rhombohedral Mg7InBi6 (R3)
functional: r2SCAN+rVV10
5s orbital population per In atom (occupied states): 1.2
mean energy of the filled indium 5s states measured from the Fermi level: -5.25 eV
5p orbital population per In atom (occupied states): 1.7
6s orbital population per Bi atom (occupied states): 1.8
mean energy of the filled bismuth 6s states measured from the Fermi level: -10.50 eV
6p orbital population per Bi atom (occupied states): 4.4

tetragonal BaMgAgAs2 (I-4m2)
functional: r²SCAN
4p orbital population per As atom (occupied states): 4.5
mean energy of the filled arsenic 4p states measured from the Fermi level: -2.24 eV

orthorhombic LiNpTiS4 (Imma)
functional: r²SCAN
6d orbital population per Np atom (occupied states): 2.1
5f orbital population per Np atom (occupied states): 4.1
mean energy of the filled neptunium 5f states measured from the Fermi level: -0.78 eV
3d orbital population per Ti atom (occupied states): 2.6
mean energy of the filled titanium 3d states measured from the Fermi level: -3.37 eV
3p orbital population per S atom (occupied states): 4.7

RbSc(SeO4)2 (P-3)
functional: r²SCAN
4p orbital population per Rb atom (occupied states): 6.0
band center ε_4p − E_VBM of occupied Rb states: -7.65 eV
3d orbital population per Sc atom (occupied states): 1.1
band center ε_3d − E_VBM of occupied Sc states: -3.00 eV
4p orbital population per Se atom (occupied states): 1.4
band center ε_4p − E_VBM of occupied Se states: -5.11 eV

monoclinic KCaI2Br (P21/m)
functional: r2SCAN+rVV10
3p orbital population per K atom (occupied states): 6.0
band center ε_3p − E_VBM of occupied K states: -12.35 eV
5p orbital population per I atom (occupied states): 5.7
band center ε_5p − E_VBM of occupied I states: -1.24 eV
4p orbital population per Br atom (occupied states): 5.8
band center ε_4p − E_VBM of occupied Br states: -1.12 eV

monoclinic La6Ru3Au (P21/m)
functional: r²SCAN
5d orbital population per La atom (occupied states): 2.1
mean energy of the filled lanthanum 5d states measured from the Fermi level: -1.81 eV
4f orbital population per La atom (occupied states): 0.2
mean energy of the filled lanthanum 4f states measured from the Fermi level: -1.69 eV
4d orbital population per Ru atom (occupied states): 7.5
mean energy of the filled ruthenium 4d states measured from the Fermi level: -1.90 eV

monoclinic Y(SeO3)F (P21/c)
functional: r²SCAN
2p orbital population per F atom (occupied states): 5.6
band center ε_2p − E_VBM of occupied F states: -3.38 eV

Ti3Co4Sn (P4/mmm)
functional: r²SCAN
5p orbital population per Sn atom (occupied states): 3.3
mean energy of the filled tin 5p states measured from the Fermi level: -4.20 eV

rhombohedral NiPt3 (R-3m)
functional: r²SCAN
3d orbital population per Ni atom (occupied states): 8.6
mean energy of the filled nickel 3d states measured from the Fermi level: -2.36 eV
5d orbital population per Pt atom (occupied states): 9.0
mean energy of the filled platinum 5d states measured from the Fermi level: -3.43 eV

orthorhombic CsNdHgSe3 (Cmcm)
functional: r2SCAN+rVV10
5p orbital population per Cs atom (occupied states): 6.0
band center ε_5p − E_VBM of occupied Cs states: -7.96 eV
5d orbital population per Nd atom (occupied states): 1.9
5d orbital population per Hg atom (occupied states): 9.9
band center ε_5d − E_VBM of occupied Hg states: -6.61 eV
4p orbital population per Se atom (occupied states): 4.9

ZrVO4 (C2/m)
functional: r2SCAN+U
4d orbital population per Zr atom (occupied states): 1.7
band center ε_4d − E_VBM of occupied Zr states: -4.71 eV
3d orbital population per V atom (occupied states): 2.9
band center ε_3d − E_VBM of occupied V states: -3.58 eV
2p orbital population per O atom (occupied states): 4.9
band center ε_2p − E_VBM of occupied O states: -3.79 eV

trigonal CoGaIO6 (P-31c)
functional: r²SCAN
5p orbital population per I atom (occupied states): 1.5
band center ε_5p − E_VBM of occupied I states: -7.57 eV
2p orbital population per O atom (occupied states): 4.9
band center ε_2p − E_VBM of occupied O states: -3.91 eV

tetragonal YCrRh4Ga2 (P4/mmm)
functional: r²SCAN
4d orbital population per Y atom (occupied states): 2.2
mean energy of the filled yttrium 4d states measured from the Fermi level: -3.14 eV
3d orbital population per Cr atom (occupied states): 4.8
mean energy of the filled chromium 3d states measured from the Fermi level: -2.03 eV
4d orbital population per Rh atom (occupied states): 8.4
mean energy of the filled rhodium 4d states measured from the Fermi level: -2.72 eV

C15H15FN2O2 (P-1)
functional: r2SCAN+rVV10
2p orbital population per N atom (occupied states): 3.8
band center ε_2p − E_VBM of occupied N states: -4.91 eV
2p orbital population per F atom (occupied states): 5.3
band center ε_2p − E_VBM of occupied F states: -6.16 eV

Pd5Pt5In2 (C2/m)
functional: r²SCAN
4d orbital population per Pd atom (occupied states): 9.3
mean energy of the filled palladium 4d states measured from the Fermi level: -2.71 eV
5d orbital population per Pt atom (occupied states): 9.0
mean energy of the filled platinum 5d states measured from the Fermi level: -2.96 eV
5s orbital population per In atom (occupied states): 1.1
mean energy of the filled indium 5s states measured from the Fermi level: -6.69 eV

monoclinic SrSb5 (C2/m)
functional: r2SCAN+rVV10
5s orbital population per Sb atom (occupied states): 1.8
mean energy of the filled antimony 5s states measured from the Fermi level: -9.33 eV
5p orbital population per Sb atom (occupied states): 3.4
mean energy of the filled antimony 5p states measured from the Fermi level: -3.10 eV

LiPb2BiTe4 (P2/m)
functional: r2SCAN+rVV10
6s orbital population per Pb atom (occupied states): 1.9
band center ε_6s − E_VBM of occupied Pb states: -7.76 eV
6p orbital population per Pb atom (occupied states): 1.8
6s orbital population per Bi atom (occupied states): 2.0
band center ε_6s − E_VBM of occupied Bi states: -11.14 eV
6p orbital population per Bi atom (occupied states): 2.5

hexagonal LaNiCu (P-6m2)
functional: r²SCAN
3d orbital population per Cu atom (occupied states): 9.7
mean energy of the filled copper 3d states measured from the Fermi level: -3.33 eV

(NH4)2VOF4 (Pna21)
functional: r2SCAN+U+rVV10
2p orbital population per N atom (occupied states): 4.2
band center ε_2p − E_VBM of occupied N states: -8.30 eV
1s orbital population per H atom (occupied states): 0.4
band center ε_1s − E_VBM of occupied H states: -8.39 eV
3d orbital population per V atom (occupied states): 2.9
band center ε_3d − E_VBM of occupied V states: -3.40 eV

trigonal HgRu2O6 (P-31m)
functional: r²SCAN
5d orbital population per Hg atom (occupied states): 9.9
band center ε_5d − E_VBM of occupied Hg states: -5.67 eV
4d orbital population per Ru atom (occupied states): 5.6
band center ε_4d − E_VBM of occupied Ru states: -4.53 eV
2p orbital population per O atom (occupied states): 4.8
band center ε_2p − E_VBM of occupied O states: -3.95 eV

La2MoC2 (P42/mnm)
functional: r²SCAN
5d orbital population per La atom (occupied states): 2.2
4f orbital population per La atom (occupied states): 0.2
mean energy of the filled lanthanum 4f states measured from the Fermi level: -1.85 eV
4d orbital population per Mo atom (occupied states): 4.9
mean energy of the filled molybdenum 4d states measured from the Fermi level: -2.96 eV
2p orbital population per C atom (occupied states): 3.1

Fe4Ni5 (Immm)
functional: r²SCAN
3d orbital population per Fe atom (occupied states): 6.7
mean energy of the filled iron 3d states measured from the Fermi level: -3.24 eV
3d orbital population per Ni atom (occupied states): 8.8
mean energy of the filled nickel 3d states measured from the Fermi level: -2.45 eV

cubic ScPdAuGa (F-43m)
functional: r²SCAN
4s orbital population per Ga atom (occupied states): 1.3
mean energy of the filled gallium 4s states measured from the Fermi level: -6.92 eV
4p orbital population per Ga atom (occupied states): 2.6
mean energy of the filled gallium 4p states measured from the Fermi level: -3.38 eV

Zr8CuAl2 (P4/mmm)
functional: r²SCAN
4d orbital population per Zr atom (occupied states): 3.1
mean energy of the filled zirconium 4d states measured from the Fermi level: -1.49 eV
3d orbital population per Cu atom (occupied states): 9.6
mean energy of the filled copper 3d states measured from the Fermi level: -3.63 eV
3p orbital population per Al atom (occupied states): 2.4
mean energy of the filled aluminum 3p states measured from the Fermi level: -2.25 eV